Computed values

At the PBEsol level, a (10-11)-oriented GeSb2Se2Te2 surface (space group R-3m) (film 3.5 angstroms in thickness) shows a surface formation energy of 0.42 J/m2. According to LDA, a (10-11)-oriented R8 silicon surface (H-terminated 5.8 Å slab) (remark: doubtful: it includes the strain energy of another functional's geometry) has a γ (relative to bulk and molecular H2) of -0.052 J/m2. According to PBEsol, an isolated sheet of PtSSe (space group P3m1) (5L) (remark: doubtful) has a work function φ of 4.48 eV. At the rVV10 level, the neutral V_S defect (site 1 of 3) in Mo2S3Te (space group P3m1) (24-atom supercell, referenced to the pure elements) shows a formation energy of 3.22 eV. At the PBEsol level, a (110)-oriented Ti2ZrCN2 surface (space group I4/mmm) (film 8.8 angstroms in thickness) shows a surface formation energy of 1.24 J/m2. According to rev-vdW-DF2, the I_Br defect in ruthenium(III) bromide (space group P63/mcm) (site fraction 1/18) has an energy of substitution of 0.27 eV. At the PBE level, a thin film exposing the (11-20) face of CdHgS2 (approximately 8 Å thick, {110} in cubic notation, with tellurium replacing the outermost sulfur) shows an ionization potential (IP) of 4.85 eV. At the rev-vdW-DF2 level, an isolated sheet of GeIn2Te4 (space group R3m) (thickness 1 layer) (remark: doubtful) shows a work function φ of 5.32 eV. At the HSE06 level, an isolated sheet of berndtite (tin(IV) sulfide) (space group P-3m1) (2L) shows a computed direct gap Eg,dir of 2.592 eV. Experiment gives bulk SnS2 (CdI2 type, P-3m1) a smallest direct gap of 2.88 eV (single crystal, forbidden direct transitions, optical absorption). According to PBEsol, Fe substituting for Co in hcp Co (space group P63/mmc) (1 in 36) has an electronic density of states near the Fermi level (within about 0.4 eV) of 0.987 states/eV per atom, an electron spin polarization in an energy window around EF of -46.09 %, a total magnetization of the cell of 58.01 μ_B and a maximum spin magnetic moment on a single atom of 2.463 μ_B. At the PBEsol level, a (100)-oriented MnFeCo surface (space group Fmm2) (film 4.1 angstroms in thickness) (remark: doubtful) shows a magnetization M of 2.20 μB/atom. At the r2SCAN level, a neutral Ba vacancy (site 1 of 2) in Ba3HfPb2O9 (space group P4/mmm) (30-atom cell) shows an electronic density of states near the Fermi level (within about 0.4 eV) of 0.656 states/eV per atom. At the PBEsol level, the Cu_Ag defect in AgAu (space group R-3m) (site fraction 1/16) shows a cell length a of 2.869 Å, a unit-cell parameter c of 14.03 Å, an average distance from the impurity site to the 12 nearest atoms of 2.830 Å and a volume change per atom of -0.823 %. At the SevenNet-l3i5+D3(BJ) (machine-learned potential) level, the (0001) surface of α-quartz BeF2 (space group P3121) (7.0 Å film) shows a surface formation energy of 0.96 J/m2. At the AM05 level, the (11-20) surface of InGaAsSb (space group P3m1) (6.4 Å film) shows an ionization potential (IP) of 4.76 eV. At the r2SCAN level, Rb2B2SeS5 (space group P21) shows a volume of 24.5 Å³ per atom.